DFT results

With r2SCAN meta-GGA, we obtain for triclinic ordered Ga1.25Al0.75O3 (#1) (temperature: 300) a c-axis lattice thermal conductivity at 300 K from the Boltzmann transport equation with r2SCAN of 16.37 W/(m·K).
Calculations on orthorhombic TiNiK2O4 (#29) with r2SCAN+U (remark: the magnetic order is undecided) yield a maximum local magnetic moment of 1.65 μB, a saturation magnetic polarisation J_s of 0.00 T and a min(E_non-FM) − E_FM of -1 meV per magnetic atom.